{"formula": "amorphous In-Ga oxide (In:Ga = 2:1)", "case": "Ga atom (bonded to 4 O at 1.79 to 2.01 Å), defect-free, quenched sample 3", "xc": "LAK on r²SCAN geometries", "remark": "such values missed their lab check; a learned potential made the glass", "⁷¹Ga quadrupole coupling C_Q (eQV_zz/h) [MHz]": 28.8}
{"formula": "amorphous gallium-zinc oxide (1:2 Ga:Zn)", "case": "Ga atom (bonded to 4 O at 1.81 to 1.89 Å) (the lower in coupling of 2 such), pristine structure from quench run 4", "xc": "LAK on r²SCAN geometries", "remark": "such values missed their lab check; a learned potential made the glass", "⁷¹Ga quadrupole coupling C_Q (eQV_zz/h) [MHz]": -12.1}
{"formula": "amorphous gallium-zinc oxide (5:1 Ga:Zn)", "case": "Ga atom (bonded to 4 O; 2.86 Å from the defect) at interstitial H (charge +1; as a hydroxyl; nearest metals Ga at 2.4 Å, Zn at 2.5 Å, Zn at 2.5 Å, Ga at 2.6 Å and Ga at 2.8 Å)", "xc": "LAK on r²SCAN geometries", "remark": "such values missed their lab check; a learned potential made the glass", "⁷¹Ga quadrupole coupling C_Q (eQV_zz/h) [MHz]": 12.0}
{"formula": "a-In–Ga–Zn–O with cation ratio In:Ga:Zn = 2:1:3", "case": "Ga atom (bonded to 4 O; 2.60 Å from the defect) at an O vacancy holding two H (charge +2; as one H on metal and a hydroxyl; the missing O was bonded to 1 Ga and 3 Zn; nearest metals Zn at 1.9 Å, Zn at 2.0 Å, Zn at 2.3 Å, Ga at 3.1 Å and Zn at 3.4 Å)", "xc": "r2SCAN", "remark": "such values missed their lab check; a learned potential made the glass", "⁷¹Ga quadrupole coupling C_Q (eQV_zz/h) [MHz]": -11.1, "η (EFG)": 0.52}
{"formula": "a-In–Ga–Zn–O with cation ratio In:Ga:Zn = 1:2:1", "case": "Ga atom (bonded to 5 O; 3.72 Å from the defect) at an O vacancy holding one H (charge -1; as H on metal; the missing O was bonded to 2 Ga and 1 Zn; nearest metals Ga at 1.4 Å, Ga at 2.1 Å, Zn at 2.6 Å, Ga at 2.9 Å and Ga at 3.1 Å)", "xc": "HSE06 on r²SCAN geometries", "remark": "such values missed their lab check; a learned potential made the glass; it may ionize in a larger cell; metals trap two of the electrons, and in HSE06 such forms are almost never as stable as charge +1; the sign means little, as η is near 1", "⁷¹Ga quadrupole coupling C_Q (eQV_zz/h) [MHz]": -8.6}
{"formula": "a-In–Ga–Zn–O with cation ratio In:Ga:Zn = 1:4:1", "case": "Ga atom (bonded to 5 O; 3.92 Å from the defect) at an O vacancy (charge 0; the missing O was bonded to 2 Ga; nearest metals Ga at 1.7 Å, Ga at 1.7 Å, Zn at 2.7 Å, Ga at 2.9 Å and Zn at 3.1 Å)", "xc": "LAK on r²SCAN geometries", "remark": "such values missed their lab check; a learned potential made the glass; the sign means little, as η is near 1", "⁷¹Ga quadrupole coupling C_Q (eQV_zz/h) [MHz]": 18.9}
{"formula": "amorphous Ga₂O₃", "case": "Ga atom (bonded to 4 O at 1.85 to 1.89 Å), pristine structure from quench run 5", "xc": "LAK on r²SCAN geometries", "remark": "such values missed their lab check; a learned potential made the glass; the sign means little, as η is near 1", "⁷¹Ga quadrupole coupling C_Q (eQV_zz/h) [MHz]": 17.3}
{"formula": "amorphous indium-gallium oxide (1:2 In:Ga)", "case": "Ga atom (bonded to 4 O; 3.22 Å from the defect) at an O vacancy (charge +2; the missing O was bonded to 3 Ga; nearest metals Ga at 2.2 Å, Ga at 2.6 Å, Ga at 2.6 Å, Ga at 3.1 Å and Ga at 3.2 Å)", "xc": "LAK on r²SCAN geometries", "remark": "such values missed their lab check; a learned potential made the glass; includes a lasting rearrangement of the glass", "⁷¹Ga quadrupole coupling C_Q (eQV_zz/h) [MHz]": 21.5}
{"formula": "a-In–Ga–Zn–O with cation ratio In:Ga:Zn = 5:1:6", "case": "Ga atom (bonded to 5 O; to 4 O without the defect; 2.59 Å from the defect) at interstitial H (charge -1; as a hydroxyl; nearest metals Zn at 2.4 Å, Zn at 2.4 Å, Zn at 2.4 Å, Ga at 2.6 Å and In at 2.7 Å)", "xc": "HSE06 on r²SCAN geometries", "remark": "such values missed their lab check; a learned potential made the glass; it may ionize in a larger cell; metals trap two of the electrons, and in HSE06 such forms are almost never as stable as charge +1; includes a lasting rearrangement of the glass", "⁷¹Ga quadrupole coupling C_Q (eQV_zz/h) [MHz]": -19.4}
{"formula": "a-In–Ga–Zn–O with cation ratio In:Ga:Zn = 1:3:2", "case": "Ga atom (bonded to 5 O; 2.71 Å from the defect) at interstitial H (charge -1; as a hydroxyl; nearest metals Ga at 2.4 Å, Ga at 2.7 Å, Ga at 2.7 Å, In at 2.7 Å and In at 2.8 Å)", "xc": "LAK on r²SCAN geometries", "remark": "such values missed their lab check; a learned potential made the glass; metals trap two of the electrons, and in HSE06 such forms are almost never as stable as charge +1", "⁷¹Ga quadrupole coupling C_Q (eQV_zz/h) [MHz]": 11.0}
{"formula": "amorphous gallium-zinc oxide (1:1 Ga:Zn)", "case": "Ga atom (bonded to 4 O at 1.81 to 1.87 Å), pristine structure from quench run 4", "xc": "LAK on r²SCAN geometries", "remark": "such values missed their lab check; a learned potential made the glass", "⁷¹Ga quadrupole coupling C_Q (eQV_zz/h) [MHz]": 7.2}
{"formula": "amorphous indium-gallium oxide (1:5 In:Ga)", "case": "Ga atom (bonded to 5 O at 1.91 to 2.00 Å), pristine structure from quench run 6", "xc": "LAK on r²SCAN geometries", "remark": "such values missed their lab check; a learned potential made the glass", "⁷¹Ga quadrupole coupling C_Q (eQV_zz/h) [MHz]": 14.7}
{"formula": "a-In–Ga–Zn–O with cation ratio In:Ga:Zn = 2:3:1", "case": "Ga atom (bonded to 5 O; 2.68 Å from the defect) at interstitial H (charge -1; as a hydroxyl; nearest metals Zn at 2.4 Å, In at 2.5 Å, In at 2.5 Å, Ga at 2.7 Å and Ga at 2.7 Å)", "xc": "r2SCAN", "remark": "such values missed their lab check; a learned potential made the glass; metals trap two of the electrons, and in HSE06 such forms are almost never as stable as charge +1", "⁷¹Ga quadrupole coupling C_Q (eQV_zz/h) [MHz]": 19.5, "η (EFG)": 0.46}
{"formula": "amorphous indium-gallium oxide (1:1 In:Ga)", "case": "Ga atom (with a share of the trapped electrons; neighbours O at 1.88, 1.90 and 1.95 Å; nearest metal In at 2.70 Å; 4.09 Å from the defect) at interstitial H (charge -1; as a hydroxyl; nearest metals Ga at 2.3 Å, Ga at 2.5 Å, In at 2.6 Å, Ga at 2.6 Å and In at 2.9 Å)", "xc": "HSE06 on r²SCAN geometries", "remark": "such values missed their lab check; a learned potential made the glass; metals trap two of the electrons, and in HSE06 such forms are almost never as stable as charge +1; includes a lasting rearrangement of the glass", "⁷¹Ga quadrupole coupling C_Q (eQV_zz/h) [MHz]": -15.0, "η (EFG)": 0.74}
{"formula": "a-InGaZnO₄ obtained at a quenching rate of 3 K ps⁻¹", "case": "Ga atom (bonded to 5 O; 2.48 Å from the defect) at interstitial H (charge +1; as a hydroxyl; nearest metals Ga at 2.5 Å, In at 2.7 Å, Ga at 2.9 Å, In at 3.1 Å and Zn at 3.1 Å)", "xc": "LAK on r²SCAN geometries", "remark": "such values missed their lab check; a learned potential made the glass", "⁷¹Ga quadrupole coupling C_Q (eQV_zz/h) [MHz]": 11.3}
{"formula": "amorphous gallium-zinc oxide (2:1 Ga:Zn)", "case": "Ga atom (bonded to 4 O; 2.76 Å from the defect) at an O vacancy (charge 0; the missing O was bonded to 2 Ga and 1 Zn; nearest metals Zn at 1.3 Å, Ga at 1.6 Å, Ga at 2.8 Å, Ga at 3.2 Å and Ga at 3.5 Å)", "xc": "HSE06 on r²SCAN geometries", "remark": "such values missed their lab check; a learned potential made the glass; includes a lasting rearrangement of the glass", "⁷¹Ga quadrupole coupling C_Q (eQV_zz/h) [MHz]": 20.5}
{"formula": "a-In–Ga–Zn–O with cation ratio In:Ga:Zn = 1:3:6", "case": "Ga atom (bonded to 4 O; 3.87 Å from the defect) at an O vacancy holding one H (charge -1; as H on metal; the missing O was bonded to 1 Ga and 2 Zn; nearest metals Ga at 1.8 Å, Zn at 1.9 Å, Zn at 2.5 Å, Ga at 2.9 Å and Zn at 3.4 Å)", "xc": "r2SCAN", "remark": "such values missed their lab check; a learned potential made the glass; it may ionize in a larger cell; metals trap two of the electrons, and in HSE06 such forms are almost never as stable as charge +1; the sign means little, as η is near 1", "⁷¹Ga quadrupole coupling C_Q (eQV_zz/h) [MHz]": -14.9, "η (EFG)": 0.97}